Calculated properties

r2SCAN with semicore states gives an O atom (bonded to 2 Ga and 1 Zn at 1.87 to 1.99 Å) in reduced-density amorphous InGaZnO<sub>4</sub> (ρ = 5.53 g cm⁻³) (quenched, defect-free, sample ID 4) (remark: such values missed their lab check; a learned potential made the glass) a ¹⁷O quadrupolar coupling constant C_Q of 3.73 MHz.